Simulation summary

crystal, symmetry, system, method, remark, result
non-crystalline In-Zn oxide of metal composition In:Zn = 1:3, -, "Zn atom (bonded to 4 O; 3.35 Å from the defect) at interstitial H (charge -1; as H on metal; nearest metals Zn at 1.6 Å, Zn at 1.8 Å, Zn at 1.8 Å, Zn at 2.5 Å and Zn at 3.3 Å)", r2SCAN, such values missed their lab check; a learned potential made the glass; usually not the lowest form at this charge, QCC C_Q for Zn-67 -17.5 MHz; asymmetry parameter of the nuclear quadrupole interaction 0.62
bixbyite In2O3, Ia-3, "Ga on In's site next to a vacancy of In, charge -3, on the In site with 6 O at 2.18 Å and the In site with 6 O at 2.13 to 2.23 Å, atom: Ga with 6 O at 1.87 to 2.21 Å, part of the defect", r2SCAN ΔSCF, "such values missed their lab check, which had only other elements", Ga 2p core-level shift with respect to Ga_In in the 0 charge state -0.92 eV; initial-state Ga 2p binding-energy shift with respect to the Ga_In defect with charge 0 -0.91 eV; Ga 2p XPS shift due to final-state effects (referenced to gallium substituting for indium in the 0 charge state) -0.01 eV
Co(CH3CH(CH3)NCHCNCH(CH3)CH3)(iPr-dad) adsorbed on Si-terminated CoSi2(111), -, "iPr-dad: 1,4-diisopropyl-1,4-diazabutadiene", rev-vdW-DF2, "close to its periodic image, so may depend on the cell's size", longest C-N bond length in the adsorbate 1.50 Å; longest Co-C bond length in the adsorbate 2.09 Å; Co–N bond length in the adsorbate 2.05 Å
"amorphous mixed oxide of indium, gallium and zinc in the atomic proportions 2:1:1", -, "O atom (of a hydroxyl; neighbours In at 2.24 Å (which has 5 O), In at 2.29 Å (6 O), In at 2.31 Å (5 O); H at 0.986 Å; 0.99 Å from the defect) at an O vacancy holding two H (charge +2; as one H on metal and a hydroxyl; the missing O was bonded to 1 In, 1 Ga and 1 Zn; nearest metals Ga at 1.8 Å, Zn at 2.1 Å, In at 2.1 Å, Ga at 3.0 Å and Zn at 3.6 Å)", r2SCAN ΔSCF, "a learned potential made the glass; includes a lasting rearrangement of the glass; without the cell's charged background, about 0.2 eV higher per unit of positive charge", O 1s core-level shift (CLS) from the mean O binding energy in the pristine film 1.21 eV
gas-phase dissociation IrCp(CO)(NCMe) → IrCp(CO) + MeCN, -, NCMe: acetonitrile, ωB97M-V//ωB97X-D3(BJ), not checked against measurements; a ground state's spin is unsure, D_0 1.58 eV
oxygen-transfer redox reaction WO₃(g) + CO(g) → WO₂(g) + CO₂(g), -, -, PW6B95-D3(BJ) on a saddle from the learned potential OrbMol-v2, not checked against measurements; DFT didn't confirm this saddle, "TS electronic energy relative to the isolated reactants (singlet surface, step 2 of 2) -4.1 kJ/mol"
clean α-Al₂O₃(0001) surface, -, "ordered monolayer of the alcohol C12H26O (R-OH → RO* + H*, R = dodecyl, H* on a surface anion)", rev-vdW-DF2, "not checked against measurements; a small difference, which magnifies errors", differential reaction energy per molecule from 2.56 to 3.41 molecules/nm² (negative = favorable) -2.7 eV; differential reaction energy per molecule from 3.41 to 5.11 molecules/nm² (negative = favorable) -2.3 eV
wurtzite MgO with 8 Be for Mg in 16 formula units, -, "one quasi-random cell, stress-free", HSE06 on r2SCAN+rVV10 geometries, not checked against measurements; the rock-salt cell is probably only metastable; the wurtzite cell's phonons weren't tested, energy relative to the rock-salt phase -172.6 meV per formula unit
"Ge(100)-(2×1), with one H on each dimer atom", -, "band of the skeletal bend at N bonded to two C and Hf (mixed with the skeletal bend at Hf bonded to Ge and three N; N-C stretch of CH3 bonded to N; the highest in wavenumber of 3 such; one mode per cell) at the reacting site after the step Ge-H* + Hf(NEtMe)4 → Ge-Hf(NEtMe)3* + HNEtMe, 1.3 nm² cell", r2SCAN+rVV10, the product may have lower forms, harmonic frequency 1143 cm-1
Cu₂O(100) with 5.6 bridging OH/nm² (model of native copper oxide), -, "tricarbonyl(trimethylenemethane)ruthenium adsorbed on a full inhibitor layer of butanethiol (bound by BuSH + OH* → C4H9S* + H2O; 5.6 per nm²), less one molecule per cell,, 1.43 nm² cell", transition-state theory on r2SCAN+rVV10, not checked against measurements; with estimated vibrations, decadic logarithm of the molecular desorption rate constant in s⁻¹ at 150 °C 12.4
gaseous AlH2(SiH3)⁺, -, "doublet, cation of: dihydrido(silyl)aluminium", ωB97X-D3(BJ), -, Al–H interatomic distance (central atom to ligand) 1.560 Å; d(Al–Si) 2.792 Å; angle H-Al-H 150 deg; ∠H–Al–Si 105 deg
4H-SiC, P63mc, "F on C's site next to a vacancy of C, 4H polytype, charge +1, on the C site with 4 Si at 1.89 Å and the C site with 4 Si at 1.88 to 1.90 Å, atom: C with 4 Si at 1.89 to 1.96 Å, 2.9 Å from the defect", r2SCAN, -, ground-state partial charge on carbon from Bader analysis -2.65 e; change in C Bader charge relative to the perfect crystal 0.08 e
AlI3 adsorbed on Al-terminated θ-CuAl2(001) precovered with 15.7 Al per nm², -, 1.46 nm² cell, optB88-vdW//rev-vdW-DF2, the same calculation in rev-vdW-DF2 missed its lab check on clean surfaces; an adsorbed state may be short-lived, adsorption energy (negative values indicate binding) -1.98 eV; change in adsorption energy relative to the clean surface (positive = weaker binding) 0.29 eV
gas-phase dissociation GeMeBr3 → GeMeBr2 + Br, -, -, r2SCAN-D4//ωB97X-D3(BJ), not checked against measurements, D_0 3.30 eV
"Sr₂TiO₄:Zr (Ruddlesden-Popper structure, 2 Zr in place of Ti per 4 f.u.)", -, "lowest arrangement found, stress-free, space group P21/c, the ideal Ruddlesden-Popper cell's axes a ≤ b", PBEsol on r2SCAN+rVV10 geometries, not checked against measurements, mean Ti Born charge Z* parallel to a 6.40 e; site-averaged b-axis Born effective charge of titanium 6.40 e; mean cc component of the Born effective charge tensor of Ti 5.34 e; mean O Born charge Z* parallel to a -2.78 e; site-averaged b-axis Born effective charge of oxygen -2.78 e; mean cc component of the Born effective charge tensor of O -2.64 e
Cu (copper), "Fm3̄m, No. 225", "Mo_Cu–F_Cu defect pair, 108-site supercell, 4.58 Å apart, on lattice sites 4.37 Å apart, sharing no host neighbours", r2SCAN, -, minimum F-Cu distance 2.24 Å; distance of the fluorine atom from its nominal lattice position 0.38 Å
gaseous InMe2(NH3), -, name: amminedimethylindium, ωB97M-V//ωB97X-D3(BJ), -, root-mean-square (RMS) radius of the attached electron's orbital in the fragmented anion 2.3 Å
Os (osmium), "P6₃/mmc, No. 194", "intrinsic I1 fault on the (0001) plane, under 3% compressive strain along the plane's normal, counting the work against that constant stress", r2SCAN, rough, "excess volume per unit fault area, ΔV/A 0.04 Å"
CHCCCH₂CHC on Ir(111), -, -, RPBE//rev-vdW-DF2, the same calculation in rev-vdW-DF2 missed its lab check, energy of formation from CH₄(g) and H₂(g) 7.79 eV
amorphous In-Ga-Zn oxide (In:Ga:Zn = 1:3:6), -, hydroxyl's O at interstitial H (charge +1), HSE06 on r2SCAN geometries, such values missed their lab check; a learned potential made the glass; some sites aren't minima in HSE06; some sites include a lasting rearrangement of the glass, size of the quadrupole coupling C_Q of ¹⁷O (mean over the 3 sites where it's bonded to 3 Zn) 3.91 MHz
aqueous [Sn(C3H4N2)(H2O)3]²⁺, -, "distorted seesaw, singlet, ligand bound by 1 ring N, protonated at ring N; ligand, in any protonation state: imidazole", ωB97M-V/SMD//B3LYP-D4 with no outer waters, -, highest occupied MO energy -9.593 eV; ε_LUMO (orbital may be diffuse) 0.333 eV; solvation energy from a continuum solvent model -852.3 kJ/mol; molecular dipole moment referenced to the center of mass 9.62 D
single Sb atom on free-standing monolayer 1H-MoS₂ with a single Mo vacancy, -, -, rev-vdW-DF2 on r2SCAN+rVV10 geometries, not checked against measurements; a trap on the path costs more to leave; assumes that the spin changes freely; leaving the opening costs more, through-plane migration barrier across the sheet from the landing site 1.28 eV
β-silicon nitride, "P6₃/m, No. 176", "(Hᵢ + C_Si) complex, charge 0, spin 1/2, about Cs symmetry", PBEsol on HSE06 geometries, this charge is never the stable one, total spin-up minus spin-down population of the C atoms 0.54 electrons; total spin-up minus spin-down population of the H atoms 0.02 electrons; total spin-up minus spin-down population of the N atoms 0.31 electrons; total spin-up minus spin-down population of the Si atoms 0.13 electrons
vacuum-separated ZrO₂ (111) slab containing 5 cation planes and constructed from the non-centrosymmetric orthorhombic structure (space group Pca2_1), -, "polar axis c, with 1 × (O replaced by 2 Cl) on each face per 46 Å² cell", r2SCAN+rVV10, the same calculation in HSE06 missed its lab check; it may have no barrier to the lower form; only metastable; the k-mesh can miss a band edge, IE from the bulk valence band edge (P⁺ face) 7.28 eV; bulk-based ionization potential (IP) of the negative polar face 8.87 eV
quartz (silica), "P3₂21, No. 154", "(As_Si + Al_Si) complex, charge +1, spin 1/2, about C1 symmetry, nucleus: O with 1 Si at 1.60 Å and 1 Al at 1.68 Å, 2.77 Å from the atom with the most spin", DD-PBE0 on HSE06 geometries, "HSE06, which gave the structure, may spread the hole too far", ¹⁷O isotropic hyperfine coupling constant -3.16 MHz; ¹⁷O dipolar hyperfine coupling T (A∥ = a_iso + 2T) -5.91 MHz; nuclear quadrupole coupling constant of ¹⁷O -3.72 MHz; atomic spin population (Voronoi partitioning) 0.030 electrons
InGaZnO₄ (IGZO), "P2/m, No. 10", "Se_O, Ga and Zn ordered in rows, charge +1, spin 1/2, on the O site with 2 Ga and 2 Zn at a mean 2.03 Å, about Cs symmetry, nucleus: In with 6 O at 2.13 to 2.25 Å, 4.65 Å from the atom with the most spin, mean of 2 alike", r2SCAN on HSE06 geometries, this charge is never the stable one, ¹¹⁵In nuclear quadrupole coupling constant 196 MHz; atomic spin population (Voronoi partitioning) 0.000 electrons
Ti(CH₃)Cl* → TiCl* + CH₃* on Si-terminated C54-TiSi₂(111), -, -, r2SCAN+rVV10//rev-vdW-DF2, this method puts whole depositions too far uphill, "surface reaction energy ΔE, each adsorbate in its own cell -0.43 eV"
"one Mn atom on a free-standing graphene membrane with a N-substituted one-ring nanopore (6 C atoms missing, 6 rim atoms replaced by N)", -, -, RPBE on r2SCAN+rVV10 geometries, the same calculation in r2SCAN+rVV10 missed its lab check, depth of the deepest binding site below the free-atom energy (positive if bound) 3.75 eV; energy of the lowest-energy site referenced to the adatom on the pristine sheet -3.98 eV
"initially bare Si(100), with buckled dimers (p(2×2)), after adsorbing 6.8 Cl per nm²", -, "reaction 1/2 Cl2(g) → Cl(surface), 1.18 nm² cell", RPBE//r2SCAN+rVV10, r2SCAN+rVV10 missed its lab check on metals, mean reaction energy between zero coverage and this coverage -2.36 eV; interval-averaged reaction energy (coverage from 5.1/nm² to the current coverage) -2.34 eV
O on Sb's site in free-standing monolayer antimonene (buckled honeycomb), -, -, dielectric-dependent range-separated hybrid r2SCAN, -, "most stable charge state for EF at midgap 0.00 e; upper end of the range of stable charges 1 e; stable charge state, min. -1 e"
face-centred cubic rhodium (111) surface carrying one titanium adatom per surface cell, -, 100 Å² surface cell, r2SCAN, -, mean Rh-Ti bond length between added atoms and substrate 2.29 Å
the reaction cyclo[C(C(CH3)2)CHCHC(CH2)CHCH]* + O* → cyclo[C(C(CH2)(CH3))CHCHC(CH2)CHCH]* + OH* on Ru(0001), -, -, r2SCAN+rVV10//rev-vdW-DF2, "the same calculation in rev-vdW-DF2 missed its lab check; the barrier may be too low, as DFT didn't follow the whole path", activation barrier from reactants adsorbed at infinite separation 1.57 eV